DFT results

crystal & space group & theory & screening wave vector [Å⁻¹] \\
\hline
SrLa₂H₈ & I4/mmm, no. 139 & a fit to the RPA's screening (on r2SCAN's bands) & 1.27 \\
CsBiSiS₄ & P2₁/c, no. 14 & a fit to the RPA's screening (on r2SCAN's bands) & 1.19 \\
ZnGeAsP & I2₁2₁2₁, no. 24 & a fit to the RPA's screening (on r2SCAN's bands) & 1.22 \\
Na₄Ag₃Cl₇ & R-3m, no. 166 & a fit to the RPA's screening (on r2SCAN's bands) & 1.29 \\